Computed values

- tetragonal SmSnO (space group P4/nmm, tetragonal): HSE12s density of states within about 0.2 eV of the Fermi level 0.172 states/eV per atom, spin polarisation near the Fermi level -3.32 %, largest spin moment on one atom 4.905 μB
- orthorhombic FePtNi14 (space group Amm2, orthorhombic), biaxially strained by -0.75% in the (100) plane: HISS net magnetic moment 0.94 μB per atom
- tetragonal Zr5TaGe4 (space group P4/m, tetragonal): PET-OMAD-S (machine-learned potential) (remark: without LO-TO splitting) highest zone-center phonon frequency 263 cm⁻¹
- tetragonal Mn2CrSe4 (space group P-42m, tetragonal): rev-vdW-DF2 (remark: doubtful: the run may have ended in a false, metastable or unconverged electronic or spin state) volume 23.9 Å³ per atom
- NaLiSc2S4 (space group P3m1): DFT (PBEsol) hole mass (harmonic mean over directions) 0.494 m_e
- rhombohedral InGa6As7 (space group R3m, rhombohedral): DFT (r2SCAN) calculated band gap 0.46 eV
- trigonal V3Se4Te2 (space group P3m1, trigonal), antiferromagnetic order between adjacent (11-20) planes: rev-vdW-DF2 density of states within about 0.4 eV of the Fermi level 0.886 states/eV per atom, largest spin moment on one atom 0.030 μB
- Ta2Nb2GeP7 (space group P1): DFT (r2SCAN) formation energy -0.65 eV per atom
- monoclinic W4S4Te3Se (space group Cm, monoclinic), -0.8% [010] uniaxial strain: rMS-RPBEl calculated band gap 0.00 eV
- monoclinic Cd3SeTe2 (space group C2, monoclinic), using the Hg3SeTe2 cell parameters: PET-OMAD-S (machine-learned potential) bulk modulus 49 GPa
- monoclinic GaAl5P4As2 (space group Cm, monoclinic), biaxially strained by +1% in the (001) plane: HSE06@PBE calculated smallest direct gap 2.247 eV
- Sc2VAsO8 (space group I-4), +2% uniaxial strain along [001]: hybrid DFT (HSE06) lattice constant a 4.809 Å, lattice constant c 10.89 Å, density 4.532 g/cm³, mean distance to the nearest neighbour 1.787 Å, shortest distance from Sc to its first shell of neighbours 2.161 Å, longest distance from Sc to its first shell of neighbours 2.335 Å